Simulation summary

crystal, symmetry, case, method, E_vac − EF [eV]
(110)-oriented cubic Laves phase ScIr2 surface, -, a half layer of Ir termination above ScIr, r2SCAN, 4.34
(001)-oriented SrPdIn2 surface, No. 63, a half layer of In termination above SrPd, r2SCAN, 3.47